{"compound": "Co1 Fe1", "space_group": "R-3m", "system": "on the lattice of IrCo", "method": "PBEsol", "mean distance to the nearest neighbour [Å]": 2.566, "mean distance from the Fe site to its 12 nearest neighbours [Å]": 2.599}
{"compound": "Ga3 S2 Te1", "system": "2D slab, +3% uniaxial strain in its plane, at right angles to a shortest lattice vector, other dimensions held", "method": "PBE", "mean distance to the nearest neighbour [Å]": 2.446, "height between the outermost atoms [Å]": 5.300, "shortest distance from S to its first shell of neighbours [Å]": 2.393, "longest distance from S to its first shell of neighbours [Å]": 2.419}
{"compound": "LaNi2P2", "space_group": "I4/mmm", "system": "+2.4% shear strain between [110] and [001]", "method": "PBE", "mean distance to the nearest neighbour [Å]": 2.455, "shortest distance from Ni to its first shell of neighbours [Å]": 2.300, "longest distance from Ni to its first shell of neighbours [Å]": 2.323}
{"compound": "Ga2 N1 P1", "space_group": "R3m", "system": "on the lattice of Al2NP", "method": "PBE", "mean distance to the nearest neighbour [Å]": 2.058, "mean distance from the Ga site to its first shell of neighbours [Å]": 2.051}
{"compound": "Al1 La1 O6 Y2", "space_group": "P3m1", "system": "on the lattice of LaY2ScO6", "method": "PBEsol", "mean distance to the nearest neighbour [Å]": 2.197, "mean distance from the Al site to its 4 nearest neighbours [Å]": 2.057}
{"compound": "O6 Sn1 Sr2 Ti1", "space_group": "I4/m", "system": "-1.5% biaxial strain in the (100) plane, other dimensions held", "method": "PBEsol", "mean distance to the nearest neighbour [Å]": 2.068, "shortest distance from Ti to its first shell of neighbours [Å]": 1.928, "longest distance from Ti to its first shell of neighbours [Å]": 1.942}
{"compound": "Ni3 Pt1", "space_group": "P-6m2", "system": "on the lattice of Ni3Fe", "method": "PBE", "mean distance to the nearest neighbour [Å]": 2.424, "mean distance from the Pt site to its 12 nearest neighbours [Å]": 2.556}
{"compound": "ZrO2", "space_group": "I41/amd", "system": "on the lattice of NbO2", "method": "r2SCAN", "mean distance to the nearest neighbour [Å]": 2.015, "mean distance from the Zr site to its 6 nearest neighbours [Å]": 2.019}
{"compound": "As1 Bi3 Se3 Te3", "system": "2D slab", "method": "PBE", "mean distance to the nearest neighbour [Å]": 2.856, "height between the outermost atoms [Å]": 7.521, "lattice constant a [Å]": 4.210, "lattice constant b [Å]": 7.332, "mean distance from the As site to its 6 nearest neighbours [Å]": 2.966}
{"compound": "ZrNbO4", "space_group": "P4/mmm", "system": "+3.38% shear strain between [110] and [001]", "method": "PBEsol", "mean distance to the nearest neighbour [Å]": 2.143, "shortest distance from O to its first shell of neighbours [Å]": 2.138, "longest distance from O to its first shell of neighbours [Å]": 2.544}
{"compound": "FeMn2CSn", "space_group": "P4/mmm", "system": "+3% uniaxial strain along [100], other dimensions held", "method": "PBE", "mean distance to the nearest neighbour [Å]": 2.114, "shortest distance from Sn to its first shell of neighbours [Å]": 2.748, "longest distance from Sn to its first shell of neighbours [Å]": 2.789}
{"compound": "Hf2 O8 V1 W1", "space_group": "C2/m", "system": "-3% biaxial strain in the (001) plane, other dimensions held", "method": "PBE", "mean distance to the nearest neighbour [Å]": 1.973, "shortest distance from W to its first shell of neighbours [Å]": 1.945, "longest distance from W to its first shell of neighbours [Å]": 1.964}
{"compound": "strontium chromium rhenium oxide (Sr2CrReO6)", "space_group": "Fm-3m", "system": "+2.4% biaxial strain in the (110) plane, other dimensions held", "method": "PBEsol", "remark": "doubtful", "mean distance to the nearest neighbour [Å]": 2.107, "shortest distance from Cr to its first shell of neighbours [Å]": 1.939, "longest distance from Cr to its first shell of neighbours [Å]": 1.969}
{"compound": "Au2 Ca1 Si2", "space_group": "I4/mmm", "system": "on the lattice of CaNi2Si2", "method": "PBEsol", "mean distance to the nearest neighbour [Å]": 2.396, "mean distance from the Au site to its 4 nearest neighbours [Å]": 2.385}
{"compound": "GeSb2Te4", "system": "sheet", "method": "rev-vdW-DF2", "mean distance to the nearest neighbour [Å]": 2.981, "height between the outermost atoms [Å]": 11.15, "lattice constant a [Å]": 4.244, "mean distance from the Te site to its first shell of neighbours [Å]": 3.041}
{"compound": "rock salt zirconium nitride", "space_group": "Fm-3m", "system": "+2.4% biaxial strain in the (001) plane, other dimensions held", "method": "r2SCAN", "mean distance to the nearest neighbour [Å]": 2.294, "shortest distance from N to its first shell of neighbours [Å]": 2.294, "longest distance from N to its first shell of neighbours [Å]": 2.349}
{"compound": "Sn2TiGeS4Se4", "space_group": "C2", "system": "on the lattice of Sn2SiGeS4Se4", "method": "r2SCAN", "mean distance to the nearest neighbour [Å]": 2.319, "mean distance from the Ti site to its 4 nearest neighbours [Å]": 2.335}
{"compound": "C2 Si1 V1", "space_group": "P63mc", "system": "on the lattice of WSiC2", "method": "PBEsol", "mean distance to the nearest neighbour [Å]": 1.920, "mean distance from the V site to its 4 nearest neighbours [Å]": 2.001}
{"compound": "Mo3 W1", "space_group": "P2/m", "system": "+4.5% uniaxial strain along [100], other dimensions held", "method": "PBEsol", "mean distance to the nearest neighbour [Å]": 2.724, "shortest distance from Mo to its first shell of neighbours [Å]": 2.722, "longest distance from Mo to its first shell of neighbours [Å]": 2.835}
{"compound": "Ge2 N8 Si1 Sn3", "space_group": "Pm", "system": "+1.5% uniaxial strain along [100], other dimensions held", "method": "PBE", "mean distance to the nearest neighbour [Å]": 1.901, "shortest distance from N to its first shell of neighbours [Å]": 1.762, "longest distance from N to its first shell of neighbours [Å]": 2.061}
{"compound": "ferric phosphate (FePO4)", "space_group": "Cmcm", "system": "+2% biaxial strain in the (001) plane, other dimensions held", "method": "PBE", "mean distance to the nearest neighbour [Å]": 1.616, "shortest distance from O to its first shell of neighbours [Å]": 1.541, "longest distance from O to its first shell of neighbours [Å]": 1.578}
{"compound": "LaY5Al2O12", "space_group": "Cm", "system": "+2.25% shear strain between [001] and [010]", "method": "r2SCAN", "mean distance to the nearest neighbour [Å]": 1.993, "shortest distance from Al to its first shell of neighbours [Å]": 1.760, "longest distance from Al to its first shell of neighbours [Å]": 1.781}
{"compound": "Hf3TiSSe7", "system": "sheet, +4% biaxial strain in its plane", "method": "PBEsol", "mean distance to the nearest neighbour [Å]": 2.610, "height between the outermost atoms [Å]": 3.107, "shortest distance from Hf to its first shell of neighbours [Å]": 2.550, "longest distance from Hf to its first shell of neighbours [Å]": 2.704}
{"compound": "Cd2 Sc1", "space_group": "I41/amd", "system": "on the lattice of ScZn2", "method": "PBE", "mean distance to the nearest neighbour [Å]": 2.837, "mean distance from the Cd site to its 12 nearest neighbours [Å]": 2.908}